Computed values

LiNaS2 [No. 119] by vdW-DF3-opt1 -> atomic volume 25.2 Å³/atom
CuAuGe4P4 [No. 13] by GGA-PBEsol -> atomic volume 18.1 Å³/atom
NiPt3Si4 [Pm] by r²SCAN -> atomic volume 14.3 Å³/atom
Ti3SiC [Pnma] by GGA-PBEsol -> atomic volume 13.1 Å³/atom
Ag7MgAu4Pt4 [No. 160] by EAM (force field) -> atomic volume 16.3 Å³/atom
Zn2Cr3AlSe8 [R-3m] by r²SCAN -> atomic volume 20.9 Å³/atom
Ga2In2Se5Te [No. 8] by PET-MAD-S 1.6+D3(BJ) (machine-learned potential) -> atomic volume 26.7 Å³/atom
Na3Fr2Br5 [No. 12] by r²SCAN -> atomic volume 36.3 Å³/atom
Mo9W2 [No. 12] by EAM (force field) -> atomic volume 15.7 Å³/atom
Zn2Rh5Ti [No. 139] by MACE-MPA-0 (machine-learned potential) -> atomic volume 14.2 Å³/atom
In8Au3Pd2 [No. 65] by r²SCAN -> atomic volume 21.8 Å³/atom
Sc2MnGaC [C2/m] by r²SCAN -> atomic volume 15.1 Å³/atom